{"formula": "trigonal Ba2CaS3", "sg": "P-3m1", "xc": "rev-vdW-DF2", "volume [Å³ per atom]": 29.3}
{"formula": "cubic Nb2MoAu", "sg": "Fm-3m", "xc": "GGA-PBEsol", "Fermi-surface average of v_F [10⁵ m/s]": 3.370, "orientationally averaged unscreened plasma frequency [eV]": 4.701, "mean ρ_0 × λ over crystal directions [10⁻¹⁶ Ω m²]": 9.218}
{"formula": "tetragonal AgLaPt", "sg": "P4/nmm", "case": "fixed MgLaPt cell", "xc": "HSEsol+SOC", "computed VBM–CBM gap [eV]": 0.00}
{"formula": "orthorhombic ordered Ga0.4Al0.6P0.8As0.2", "sg": "Imm2", "case": "-2.4% biaxial strain parallel to (010)", "xc": "SevenNet-0 (machine-learned potential)", "strain energy [meV atom⁻¹]": 10.31, "average in-plane stress (tensile positive) [GPa]": -3.245}
{"formula": "hexagonal titanium monoselenide (TiSe)", "sg": "P63/mmc", "case": "uniaxial strain ε = -0.5% along [0001]", "xc": "r²SCAN", "lowest Γ-point phonon frequency excluding acoustic modes (imaginary reported as negative) [cm⁻¹]": 171.3}
{"formula": "rhombohedral In3Al4P4As3", "sg": "R3m", "xc": "LDA", "volume [Å³ per atom]": 23.3}
{"formula": "Al2B2As3P", "sg": "Pm", "xc": "r²SCAN+D3(BJ)+SOC", "hole effective mass m_h* harmonically averaged over directions [m_e]": 0.392, "ΔH_mix relative to AlBP2 (Pmn21) and AlBAs2 (Pmn21) [meV atom⁻¹]": 27.90}
{"formula": "monoclinic Ge4F4IBr3", "sg": "Cm", "xc": "HSE", "computed VBM–CBM gap [eV]": 3.50}
{"formula": "rhombohedral Li4SrSb2", "sg": "R-3m", "case": "applied [1-100]–[0001] shear of +1.5%", "xc": "HSE", "average nearest-neighbor distance [Å]": 2.854, "minimum first-shell coordination distance d_min of Sb [Å]": 2.723, "longest center-to-vertex distance in the Sb coordination polyhedron [Å]": 3.019}
{"formula": "trigonal ordered In0.5Al0.5P", "sg": "P3m1", "case": "under an applied pressure of 4 GPa", "xc": "HSE", "volume [Å³ per atom]": 21.9}
{"formula": "monoclinic ZrTiN2O", "sg": "C2/m", "xc": "r²SCAN", "formation energy per atom [eV/atom]": -2.26}
{"formula": "monoclinic LuBiO4", "sg": "C2/c", "xc": "r²SCAN", "lowest Γ-point phonon frequency excluding acoustic modes (imaginary reported as negative) [cm⁻¹]": 83.97}
{"formula": "tetragonal ordered CoNiAs0.25P0.75", "sg": "I4mm", "xc": "MACE-MPA-0 (machine-learned potential)", "formation energy per atom [eV/atom]": -0.45}
{"formula": "tetragonal ordered PbS0.8Se0.2", "sg": "I4/mmm", "xc": "BEEF-vdW", "hole effective mass m_h* harmonically averaged over directions [m_e]": 0.181}
{"formula": "monoclinic Ag2ZnGeS3Te", "sg": "Cm", "case": "fixed Ag2ZnSnS3Te cell", "xc": "GGA-PBEsol", "lowest Γ-point phonon frequency excluding acoustic modes (imaginary reported as negative) [cm⁻¹]": 46.19}
{"formula": "tetragonal MgSc2InN", "sg": "P4/mmm", "xc": "LDA", "density of states within about 0.2 eV of the Fermi energy [states/eV per atom]": 0.236}